Compound	Space group	Functional	Modulus of rigidity (G) [GPa]	Young's modulus of elasticity [GPa]
ordered W0.5Mo0.5O2	I41md, No. 109	r2SCAN+U	97	254
HgGeF6	R-3, No. 148	r²SCAN	13	34
NiGe2SiO7	P1, No. 1	r2SCAN+U	84	216
LiInSi2N4	I-4, No. 82	r²SCAN	103	259
SrCaPbSe3	I4mm	r2SCAN+rVV10	30	75
MgTe9	C2, No. 5	r2SCAN+rVV10	16	40
NiPdP4	P2/m, No. 10	GGA-PBEsol	79	203
Ti2W7Sn	P4/mmm, No. 123	r²SCAN	110	286
Ni5Ag7Zn2Al2Ge2	P4/mmm, No. 123	r²SCAN	38	104
ScAl18N17	P3m1, No. 156	r²SCAN	110	275
Ag2InBSe4	I-4, No. 82	r²SCAN	14	40
BiZn4Sb7O16	P1, No. 1	r2SCAN+rVV10	15	40
CsVN2	C2/c, No. 15	r²SCAN	15	39
LaMn	Pm-3m, No. 221	r²SCAN	26	64
AuZn2	I4/mmm	r²SCAN	20	56
ScCoAl2	Cmcm, No. 63	r²SCAN	59	152